DFT results

* PtNiGeSi in Pm: SevenNet-0 (machine-learned potential) bulk modulus 139 GPa
* InGa$_2$Sb$_3$ in I$\bar{4}$m2: DFT-PBEsol bulk modulus 48 GPa
* Hf4Ga3Al in Pmmm: MACE-MPA-0 (machine-learned potential) bulk modulus 109 GPa
* ordered Hg$_{0.8}$Zn$_{0.2}$Se$_{0.2}$Te$_{0.8}$ in I$\bar{4}$: SevenNet-l3i5 (machine-learned potential) bulk modulus 37 GPa
* Hg2SeTe in P3m1, on the lattice of Cd2SeTe: Stillinger-Weber (force field) bulk modulus 47 GPa
* lithium indium telluride in R3m: DFT-PBE bulk modulus 21 GPa
* cubic perovskite BaMoO$_3$: PET-MAD-S 1.6 (machine-learned potential) bulk modulus 166 GPa
* InGaAlAs$_3$ in P1: PET-OMAD-S (machine-learned potential) bulk modulus 61 GPa
* ordered Ba$_{0.5}$Sr$_{0.5}$Hf$_{0.5}$Ti$_{0.5}$O$_3$ in P4/nmm: SevenNet-l3i5 (machine-learned potential) bulk modulus 162 GPa
* Al$_2$TaSbO$_8$ in Cm: DFT-PBEsol bulk modulus 181 GPa
* Sr$_3$MgO$_4$ in P4/mmm: DFT-r2SCAN bulk modulus 96 GPa
* SnPtS$_2$Se$_2$ in C2/m: rVV10 bulk modulus 38 GPa